{"formula": "zinc (0001) coating on β-gallia-type gallium oxide (010)", "xc": "r²SCAN+rVV10", "remark": "this method failed a lab check: a work of adhesion's change between two substrates", "work of separation [J/m²]": 1.26, "work of adhesion (at most twice the metal's surface energy) [J/m²]": 1.15}
{"formula": "aluminum arsenide (110) (F-43m) deposited on copper gallium diselenide (110) (I-42d), lattice match 3", "xc": "r²SCAN+rVV10", "remark": "this method missed its lab check", "valence offset (film less substrate) [eV]": -0.41, "conduction offset (film less substrate) [eV]": 0.69}
{"formula": "substitutional Ga on the Si site at the WSi2(110)/Si(111) interface", "case": "1.95×10¹⁴/cm²", "xc": "r2SCAN", "remark": "a nearly equal site gives another shift; the contact is strongly strained; an idealized interface; this method failed its lab check", "energy relative to the main interface site (in place of Si, in the interior of Si) [eV]": 0.76, "energy relative to the main interface site (in place of Si, in the sixth atomic layer of Si) [eV]": 0.70, "energy relative to the main interface site (in place of Si, in the third atomic layer of Si) [eV]": 0.51, "energy relative to the main interface site (in place of Si, in the second atomic layer of Si) [eV]": 0.00, "energy relative to the main interface site (in place of Si, in the first atomic layer of Si) [eV]": 0.08, "energy relative to the main interface site (in place of Si, in the interior of WSi2) [eV]": 0.70}
{"formula": "Pnma Sb2S3(100) on C2/c V2Se9(110)", "xc": "r²SCAN+rVV10", "work of separation [J/m²]": 0.24, "shortest distance across [Å]": 2.45, "interface dipole [eV]": -0.36}
{"formula": "Ba0.5Ca0.5Zr0.25Sn0.75O3/PbZr0.5Ti0.5O3 on PbZr0.5Ti0.5O3(001)", "xc": "a dielectric-dependent hybrid + SOC", "hole barrier from the first layer into the second [eV]": -1.565, "calculated first layer's gap [eV]": 5.193, "calculated second layer's gap [eV]": 3.160}
{"formula": "film of beryllium on F-terminated diamond (111)", "xc": "r²SCAN with HSE06 band edges", "remark": "this method failed its lab check", "electron barrier [eV]": 1.98, "hole barrier [eV]": 3.32}
{"formula": "film of ruthenium diboride on aluminum nitride (000-1)", "xc": "r²SCAN with HSE06 band edges", "remark": "this method failed its lab check", "electron barrier [eV]": 1.85, "hole barrier [eV]": 3.75}
{"formula": "silver (111)/1L h-BN", "xc": "r²SCAN+rVV10", "unrelaxed work of separation [J/m²]": 0.393, "spacing [Å]": 3.329, "work function of the contact [eV]": 4.526, "change of vacuum level on adding the sheet [eV]": -0.791}
{"formula": "R-3 CrI3(0001) on R-3m BaSiF6(11-20)", "xc": "r²SCAN+rVV10", "work of separation [J/m²]": 0.20, "shortest distance across [Å]": 3.07, "interface dipole [eV]": -0.13}
{"formula": "ruthenium aluminide (111) (Pm-3m) on a BBO (11-20) (R3c) substrate", "xc": "r²SCAN+rVV10 with HSE06 band edges", "remark": "this method failed a lab check: a barrier's change between two metals on one substrate", "electron barrier [eV]": 2.22, "hole barrier [eV]": 4.51}
{"formula": "yttrium platinum antimonide (100) (F-43m) with an erbium antimonide (100) (Fm-3m) overlayer", "xc": "r²SCAN+rVV10", "shortest distance across [Å]": 2.74, "interface dipole [eV]": 0.16}
{"formula": "magnesium oxide (100) (Fm-3m) deposited on silver aluminum sulfide (101) (I-42d)", "xc": "r²SCAN+rVV10 with HSE06 band edges", "valence offset (film less substrate) [eV]": -2.20, "conduction offset (film less substrate) [eV]": 1.30}
{"formula": "junction between indium arsenide and In0.25Ga0.75As0.3125Sb0.6875 grown on AlP0.25Sb0.75(001)", "xc": "HSE06 + SOC", "electron barrier from the first layer into the second [eV]": 0.570, "hole barrier from the first layer into the second [eV]": -0.507, "calculated first layer's gap [eV]": 0.315, "calculated second layer's gap [eV]": 0.378}
{"formula": "calcium (111) coating on N-terminated ditantalum nitride (11−21)", "xc": "r²SCAN+rVV10", "work of separation [J/m²]": 1.83, "work of adhesion (at most twice the metal's surface energy) [J/m²]": 1.12, "contact angle [degrees]": 0, "spacing [Å]": 1.54}
{"formula": "bismuth oxyfluoride (001) (P4/nmm) deposited on HZO (001) (P21) [ferroelectric hafnia (100)]", "xc": "r²SCAN+rVV10 with HSE06 band edges", "valence offset (film less substrate) [eV]": -0.28}
{"formula": "PtGe2 on InAlAs2(110)", "xc": "r²SCAN with HSE06 band edges", "remark": "this method failed a lab check: a barrier's change between two contacts on one III–V crystal; this method failed a lab check: a barrier's change between two nitrides or other such compounds on Si or Ge", "electron barrier [eV]": 0.82, "hole barrier [eV]": 0.54}